DFT-PBEsol predicts that ordered Zr0.5Ti0.5Sn in No. 31 has a lowest optical phonon at the zone centre (negative if imaginary) of 68.42 cm⁻¹. SevenNet-l3i5 (machine-learned potential) predicts that ordered TaAs0.5P0.5 in No. 44 has a lowest optical phonon at the zone centre (negative if imaginary) of 102.9 cm⁻¹. PET-MAD-S 1.6 (machine-learned potential) predicts that Al2GaAsSb2 in No. 44 has a lowest optical phonon at the zone centre (negative if imaginary) of 67.32 cm⁻¹. MACE-MPA-0 (machine-learned potential) predicts that SnCuNi2 in No. 40 has a lowest optical phonon at the zone centre (negative if imaginary) of 81.62 cm⁻¹. PET-MAD-S 1.6 (machine-learned potential) predicts that Sn2ZnPt in No. 164 has a lowest optical phonon at the zone centre (negative if imaginary) of 61.84 cm⁻¹. SevenNet-l3i5 (machine-learned potential) gives BiInNi2 in No. 31 a lowest optical phonon at the zone centre (negative if imaginary) of 67.25 cm⁻¹. SevenNet-l3i5 (machine-learned potential) gives Ni3Al4 in C2/m a lowest optical phonon at the zone centre (negative if imaginary) of 118.3 cm⁻¹. DFT-PBE predicts that ordered In0.2Al0.8Sb in No. 44 has a lowest optical phonon at the zone centre (negative if imaginary) of 40.82 cm⁻¹. PET-OMat-S (machine-learned potential) predicts that WHfC in No. 156 has a lowest optical phonon at the zone centre (negative if imaginary) of 120.5 cm⁻¹. PET-OMat-S (machine-learned potential) gives ordered NbAs0.5P0.5 in No. 44 a lowest optical phonon at the zone centre (negative if imaginary) of 154.3 cm⁻¹. SevenNet-l3i5 (machine-learned potential) predicts that CdMnS2 in Pmn21 has a lowest optical phonon at the zone centre (negative if imaginary) of 37.43 cm⁻¹. PET-OMat-S (machine-learned potential) predicts that ordered PbS0.8Te0.2 in No. 12 has a lowest optical phonon at the zone centre (negative if imaginary) of 12.02 cm⁻¹.